AM05 predicts that Ni3Al4 (C2/m) has a D(E) averaged from about 0.2 eV below to about 0.2 eV above EF of 0.507 states/eV per atom.
r2SCAN meta-GGA predicts that the (111) surface of IrSi₂ (iridium silicide) (Fm-3m, No. 225) (6.6 Å film) has a D(E) averaged from about 0.2 eV below to about 0.2 eV above EF of 0.476 states/eV per atom.
r2SCAN meta-GGA predicts that the (100) surface of Sr4PdPb (Pmn21) (10.7 Å film) has a D(E) averaged from about 0.2 eV below to about 0.2 eV above EF of 0.596 states/eV per atom.
DFT-LDA predicts that a nanosheet of NbWTe₄ (niobium tungsten telluride) (Cm, No. 8) (3 layers) has a D(E) averaged from about 0.2 eV below to about 0.2 eV above EF of 0.554 states/eV per atom.